Calculated properties

Q: What does DFT (r2SCAN) give for ZnRh₂Ti₃ in #123?
A: The width of hyperbolic range is 0.00 eV and the mean interband ε2 from 800 to 2500 nm is 38.

Task: estimate the DFT (r2SCAN) result for B2 MgLu.
Answer: interband ε2 (3 eV) 10 and interband ε2 (5 eV) 3.4

Task: estimate the r²SCAN+rVV10 result for C₁₈H₃₂Cl₂CoN₁₂O₄ in #2.
Answer: elastic constant (C44) 7.8 GPa, elastic constant (C55) 7.9 GPa, elastic constant (C66) 5.4 GPa, elastic constant (C14) -0.7 GPa, elastic constant (C15) 1.4 GPa and elastic constant (C16) -2.0 GPa

Q: What does DFT (r2SCAN) give for SrP₅ in #11?
A: The plasma frequency is 1.93 eV, the rms Fermi velocity is 2.96 ×10⁵ m/s, the resistivity times mean free path is 42.4 ×10⁻¹⁶ Ω m², the lowest plasma frequency is 0.91 eV, the highest plasma frequency is 2.53 eV and the resistivity times mean free path along best axis is 27.7 ×10⁻¹⁶ Ω m².

Task: estimate the DFT (r2SCAN) result for Sm-type elemental terbium.
Answer: electrons per atom (filled shells, Tb 5d) 2.1 and band centre from the Fermi level (filled shells, Tb 5d) -1.04 eV

Q: What does r²SCAN shifted to the HSE06 gap give for Co₅V₄As₅ in #82?
A: The refractive index at 589 nm (across c) is 5.97 and the refractive index at 589 nm (along c) is 5.85.

Task: estimate the r²SCAN+rVV10 result for Cd2ZnAsI3 in Pm.
Answer: energy above hull 33 meV/atom, cohesive energy 2.17 eV/atom, density 5.02 g/cm³ and formation energy with spin-orbit coupling -0.481 eV/atom

Q: What does DFT (r2SCAN) give for MnCrScC₂ in #12?
A: The states at the Fermi level per eV per atom of its element (Sc 3d) is 0.28, the states at the Fermi level per eV per atom of its element (Cr 3d) is 0.50, the states at the Fermi level per eV per atom of its element (Mn 3d) is 0.57 and the states at the Fermi level per eV per atom of its element (C 2p) is 0.057.

Task: estimate the r²SCAN shifted to the HSE06 gap result for WCa₂Na₂O₆ in #12.
Answer: refractive index at long wavelengths 1.86, electronic permittivity 3.45, refractive index at 589 nm 1.90, birefringence at long wavelengths 0.095, birefringence at 589 nm 0.103 and Abbe number 28

Task: estimate the r²SCAN+rVV10 result for Sn₂MnBiTe₅ in #4.
Answer: mean Bader basin volume (Bi) 28.5 Å³, mean Bader basin volume (Mn) 14.5 Å³, mean Bader basin volume (Sn) 28.1 Å³ and mean Bader basin volume (Te) 37.2 Å³

Q: What does DFT (r2SCAN) give for Ca3Ni2Ge7 in Cmmm?
A: The width of hyperbolic range is 0.00 eV and the mean interband ε2 from 800 to 2500 nm is 38.

Task: estimate the DFT (r2SCAN) result for MgSeO₄ (magnesium selenate) in #63.
Answer: bulk modulus 68 GPa

Task: estimate the DFT (r2SCAN) result for Zn₆Ni₆Mg in #71.
Answer: permittivity at 633 nm (ε1) -11 and permittivity at 633 nm (ε2) 14

Q: What does r²SCAN+rVV10 give for TaAg₃Se₄ in #215?
A: The bulk modulus is 24 GPa.

Task: estimate the r²SCAN+U+rVV10 result for CoO₂ (cobalt(IV) oxide) in #8.
Answer: mean Bader basin volume (Co) 6.7 Å³ and mean Bader basin volume (O) 11.4 Å³

Q: What does r²SCAN+rVV10 give for Ba2LaPaAs4 in P2/m?
A: The mean electron mass is 0.42 m_e.